a fit to the RPA's screening (on r2SCAN's bands) run on AgMg2AlTe4 (space group #121) finished: inverse screening length = 1.13 Å⁻¹
a fit to the RPA's screening (on r2SCAN's bands) run on CdMoTeO6 (space group P-421m) finished: inverse screening length = 1.36 Å⁻¹
a fit to the RPA's screening (on r2SCAN's bands) run on Na24Er7GaBr48 (space group P-1) finished: inverse screening length = 1.18 Å⁻¹
a fit to the RPA's screening (on r2SCAN's bands) run on double perovskite Ba2InNbO6 finished: inverse screening length = 1.43 Å⁻¹
a fit to the RPA's screening (on r2SCAN's bands) run on Hf7ZrO16 (space group #1) finished: inverse screening length = 1.49 Å⁻¹
a fit to the RPA's screening (on r2SCAN's bands) run on K2SiAs2 (space group #72) finished: inverse screening length = 1.13 Å⁻¹
a fit to the RPA's screening (on r2SCAN's bands) run on RbSbSe2 (space group #2) finished: inverse screening length = 1.14 Å⁻¹
a fit to the RPA's screening (on r2SCAN's bands) run on Sc2Ti2O7 (space group #227) finished: inverse screening length = 1.44 Å⁻¹
a fit to the RPA's screening (on r2SCAN's bands) run on ZnAl2GeN4 (space group #31) finished: inverse screening length = 1.40 Å⁻¹
a fit to the RPA's screening (on r2SCAN's bands) run on Ca3La4O9 (space group #9) finished: inverse screening length = 1.42 Å⁻¹
a fit to the RPA's screening (on r2SCAN's bands) run on calcite-type MgCO3 finished: inverse screening length = 1.51 Å⁻¹
a fit to the RPA's screening (on r2SCAN's bands) run on NaAg2SbS4 (space group #154) finished: inverse screening length = 1.20 Å⁻¹